r2SCAN+rVV10 run on Ac2AsO4(N3) (space group P-1) finished: minimum optical vibrational frequency = 44 cm-1, wavenumber of the highest vibrational mode at the Brillouin zone center with TO–LO splitting = 2229 cm-1, total bandwidth of hyperbolic dispersion = 504 cm-1, lowest polar transverse optical phonon frequency ωTO = 59 cm-1
DFT (r2SCAN) run on Y₃Sc₃ReTe₂ (space group P-62m) finished: theoretical bandgap energy = 0.0 eV
r2SCAN+rVV10 run on LuZr2N (space group R3m) finished: mass density = 8.24 g/cc, E_coh = 6.33 eV per atom, DOS at EF = 0.485 per eV per atom
DFT (r2SCAN) run on MgPd₆BBi (space group P4/nmm) finished: formation energy with respect to competing phases = 27 meV per atom, DOS at EF = 0.57 per eV per atom
DFT (r2SCAN) run on Rb₂AgAsCl₆ (space group Fm-3m) finished: largest principal effective mass of holes = 0.449 m0, energy separation between the highest and second-highest valence bands at the VBM k-point = 1.11 eV, largest effective mass of either carrier type along any direction = 0.45 m0, max(m*_DOS,e, m*_DOS,h) = 1.21 m0
DFT (r2SCAN) run on Ra₂Nb₂O₇ (space group Cmc2₁) finished: mass density = 7.08 g/cc, formation energy with respect to competing phases = 14 meV per atom
hybrid DFT (HSE06) run on SrF2 (space group Pnma) finished: theoretical bandgap energy = 9.3 eV
PBEsol, averaged at 300 K run on lanarkite-type dilead molybdate finished: mean hole effective mass mh* = 2.27 m0